compound & system & theory & remark & result \\
\hline
Pca2₁ Hf$_{0.75}$Zr$_{0.25}$O$_2$ with 6.25% Al on cation sites, compensated by vacancies on 1.56% of O sites & stress-free, one quasi-random Hf23Zr7Al2O63 cell & HSE06 hybrid DFT & - & mean static relative permittivity at constant strain 23.2; clamped static relative permittivity along a (long axis) 19.1; clamped static relative permittivity along b 24.2; low-frequency dielectric constant along [001], the polar axis, at constant strain 26.4 \\
N-doped tetragonal (P42/nmc) Hf$_{0.5}$Zr$_{0.5}$O$_2$ with N on 3.12% of anion sites and charge-compensating O vacancies on 1.56% of O sites & clamped to the polar phase's (111) plane at -2% biaxial strain, in its own lowest orientation, one quasi-random Hf16Zr16O61N2 cell & DFT (PBEsol) & the same calculation in r2SCAN+rVV10 missed its lab check; the tetragonal cell is distorted, and is tetragonal only on average; linear only in small fields; functionals disagree widely & mean static relative permittivity at constant strain 38.2; static permittivity normal to the film at fixed strain, with its fourfold axis at about 55° to the film's normal 48.0; minimum principal value of the static relative permittivity tensor at fixed strain 20.6; middle principal static relative permittivity at fixed strain 36.9; largest principal low-frequency dielectric constant, clamped (fixed strain) 57.2 \\
perovskite SrZrO$_3$:La,Li (1 La_Sr + 1 Li_Sr per 8 f.u.) & lowest arrangement found, stress-free, space group Pm, pseudocubic axes a ≤ b ≤ c, single domain at 0 K and fixed strain & r2SCAN+rVV10 with PBEsol's Born charges and ε∞ & this method missed its lab check; the cell is polar, so this may be a frozen ferroelectric's response & mean static relative permittivity 32.8; a-axis static dielectric constant 36.7; total (electronic + ionic) dielectric constant along b 31.4; static dielectric constant along c 30.2 \\
perovskite (SrZrO$_3$)_8 containing 1 substitutional Zn at Sr positions & stress-free, space group Pm, pseudocubic axes a ≤ b ≤ c, single domain at 0 K and fixed strain & r2SCAN+rVV10 with PBEsol's Born charges and ε∞ & this method missed its lab check; the cell is polar, so this may be a frozen ferroelectric's response & mean static relative permittivity 30.4; a-axis static dielectric constant 30.8; total (electronic + ionic) dielectric constant along b 30.5; static dielectric constant along c 29.9 \\
Ba-substituted Ruddlesden-Popper Sr$_4$Ti$_3$O$_{10}$ (2 Ba on Sr sites per 2 f.u.) & lowest arrangement found, stress-free, space group Cm, the ideal Ruddlesden-Popper cell's axes a ≤ b, single domain at 0 K and fixed strain & DFT (PBEsol) & the same calculation in r2SCAN+rVV10 missed its lab check; a very soft mode makes the permittivity uncertain along one axis; functionals disagree over twofold along one direction; functionals disagree on whether it's polar; the cell is polar, so this may be a frozen ferroelectric's response & mean static relative permittivity 365; a-axis static dielectric constant 530; total (electronic + ionic) dielectric constant along b 530; static dielectric constant along c 43.3 \\
CaTiO$_3$ in the perovskite structure with 1 H_i and 1 Ti-site Sc per 8 f.u. & lowest arrangement found, stress-free, space group P1, pseudocubic axes a ≤ b ≤ c, single domain at 0 K and fixed strain & DFT (PBEsol) & the same calculation in r2SCAN+rVV10 missed its lab check; the cell is polar, so this may be a frozen ferroelectric's response; r2SCAN+rVV10 overestimates undoped CaTiO3's permittivity & mean static relative permittivity 116; a-axis static dielectric constant 95.9; total (electronic + ionic) dielectric constant along b 200; static dielectric constant along c 50.8 \\
tetragonal (P42/nmc) ZrO2 with Ca on 3.12% of the cation sites and W on 3.12% of the cation sites & stress-free, one quasi-random Zr30CaWO64 cell & DFT (PBEsol) & the same calculation in r2SCAN+rVV10 missed its lab check & mean static relative permittivity at constant strain 47.4; minimum principal value of the static relative permittivity tensor at fixed strain 22.9; middle principal static relative permittivity at fixed strain 55.2; largest principal low-frequency dielectric constant, clamped (fixed strain) 64.2 \\
rutile TiO2 with 1 Dy for Ti and 1 Ta for Ti in 16 formula units & lowest arrangement found, stress-free, space group Cm, the ideal rutile cell's axes a ≤ b, single domain at 0 K and fixed strain & r2SCAN+rVV10 with PBEsol's Born charges and ε∞ & this method missed its lab check; the rutile cell can't hold a distortion that may lower it; a very soft mode makes the permittivity uncertain along one axis; functionals disagree on how polar it is; the cell is polar, so this may be a frozen ferroelectric's response; undoped rutile TiO2 comes out much too soft & mean static relative permittivity 375; a-axis static dielectric constant 402; total (electronic + ionic) dielectric constant along b 402; static dielectric constant along c 322 \\
Ga+P co-substituted Hf$_{0.5}$Zr$_{0.5}$O$_2$ with the tetragonal P42/nmc structure (cation-site fractions: 9.38% Ga, 9.38% P) & stress-free, one quasi-random Hf13Zr13Ga3P3O64 cell & HSE06 hybrid DFT & the same calculation in r2SCAN+rVV10 missed its lab check; the tetragonal cell is distorted, and is tetragonal only on average & mean static relative permittivity at constant strain 28.9; minimum principal value of the static relative permittivity tensor at fixed strain 22.9; middle principal static relative permittivity at fixed strain 24.4; largest principal low-frequency dielectric constant, clamped (fixed strain) 39.3 \\
Pca2₁ Hf$_{0.5}$Zr$_{0.5}$O$_2$ with 18.8% Pr on cation sites, compensated by vacancies on 4.69% of O sites & stress-free, one quasi-random Hf13Zr13Pr6O61 cell & r2SCAN+rVV10 & the polar phase is strongly distorted & mean static relative permittivity at constant strain 26.7; clamped static relative permittivity along a (long axis) 23.9; clamped static relative permittivity along b 26.9; low-frequency dielectric constant along [001], the polar axis, at constant strain 29.3 \\
Pca2₁ HfO$_2$ with 6.25% Ag on cation sites, compensated by vacancies on 4.69% of O sites & stress-free, one quasi-random Hf30Ag2O61 cell & DFT-LDA & - & mean static relative permittivity at constant strain 24.2; clamped static relative permittivity along a (long axis) 21.9; clamped static relative permittivity along b 23.6; low-frequency dielectric constant along [001], the polar axis, at constant strain 27.1 \\
ZrO$_2$ (polar orthorhombic, No. 29) doped with V on 3.12% of cation sites and N on 1.56% of anion sites & stress-free, one quasi-random Zr31VO63N cell & DFT (PBEsol) & - & mean static relative permittivity at constant strain 27.4; clamped static relative permittivity along a (long axis) 23.3; clamped static relative permittivity along b 29.9; low-frequency dielectric constant along [001], the polar axis, at constant strain 29.2 \\
layer-ordered La-doped monoclinic HfO$_2$ (P21/c), dopants on 12.5% of the cation sites filling adjacent cation planes in turn normal to the polar phase's a axis, with compensating vacancies on 3.12% of the O sites & stress-free, Hf28La4O62 cell & DFT-LDA & - & mean static relative permittivity at constant strain 19.0; minimum principal value of the static relative permittivity tensor at fixed strain 15.8; middle principal static relative permittivity at fixed strain 19.9; largest principal low-frequency dielectric constant, clamped (fixed strain) 21.2 \\
tetragonal (P42/nmc) HfO2 with C on 1.56% of the anion sites and compensating vacancies on 1.56% of the O sites & stress-free, Hf32CO62 cell & DFT-LDA & the same calculation in r2SCAN+rVV10 missed its lab check; the cell is held, and may deform if free; functionals disagree widely & mean static relative permittivity at constant strain 53.8; minimum principal value of the static relative permittivity tensor at fixed strain 19.0; middle principal static relative permittivity at fixed strain 70.1; largest principal low-frequency dielectric constant, clamped (fixed strain) 72.2 \\
HfO$_2$ with the monoclinic P21/c structure and dual cation substitution by Ba (6.25%) and W (6.25%) & stress-free, one quasi-random Hf28Ba2W2O64 cell & r2SCAN+rVV10 & - & mean static relative permittivity at constant strain 21.9; minimum principal value of the static relative permittivity tensor at fixed strain 17.7; middle principal static relative permittivity at fixed strain 22.6; largest principal low-frequency dielectric constant, clamped (fixed strain) 25.2 \\
K/Ta co-doped perovskite BaTiO$_3$ (1 K_Ba + 1 Ta_Ti per 8 f.u.) & one quasi-random cell, stress-free, space group Cm, pseudocubic axes a ≤ b ≤ c, single domain at 0 K and fixed strain & DFT (PBEsol) & the same calculation in r2SCAN+rVV10 missed its lab check; the cell is polar, so this may be a frozen ferroelectric's response & mean static relative permittivity 55.1; a-axis static dielectric constant 56.4; total (electronic + ionic) dielectric constant along b 56.4; static dielectric constant along c 52.6 \\
Sc+Mo co-substituted ZrO$_2$ with the tetragonal P42/nmc structure (cation-site fractions: 12.5% Sc, 6.25% Mo) & stress-free, one quasi-random Zr26Sc4Mo2O64 cell & DFT-LDA & the same calculation in r2SCAN+rVV10 missed its lab check & mean static relative permittivity at constant strain 33.7; minimum principal value of the static relative permittivity tensor at fixed strain 26.6; middle principal static relative permittivity at fixed strain 33.6; largest principal low-frequency dielectric constant, clamped (fixed strain) 40.9 \\
perovskite BaTiO$_3$:La,Li (1 La_Ba + 1 Li_Ba per 8 f.u.) & lowest arrangement found, stress-free, space group P4mm, pseudocubic axes a ≤ b ≤ c, single domain at 0 K and fixed strain & DFT-LDA & the same calculation in r2SCAN+rVV10 missed its lab check; functionals disagree over twofold along one direction; the cell is polar, so this may be a frozen ferroelectric's response & mean static relative permittivity 285; a-axis static dielectric constant 407; total (electronic + ionic) dielectric constant along b 407; static dielectric constant along c 40.5 \\
(111)-oriented CaTiO$_3$/CaZrO$_3$ perovskite superlattice & 2 and 2 cation planes in turn, stress-free, space group Pc, pseudocubic axes a ≤ b ≤ c, single domain at 0 K and fixed strain & r2SCAN+rVV10 with PBEsol's Born charges and ε∞ & this method missed its lab check; r2SCAN+rVV10 overestimates undoped CaTiO3's permittivity & mean static relative permittivity 81.9; total (electronic + ionic) out-of-plane dielectric constant 67.0; a-axis static dielectric constant 90.2; total (electronic + ionic) dielectric constant along b 77.8; static dielectric constant along c 77.8 \\